First-principles data

tetragonal Cu3Ag4 (space group I4/mmm) by r2SCAN → PDOS(E_F) of copper 3d orbitals per eV per atom of Cu 0.086, PDOS(E_F) of silver 4d orbitals per eV per atom of Ag 0.043
hexagonal Ce2N2Se (space group P6_3/mmc) by HSE06 → calculated band gap 1.88 eV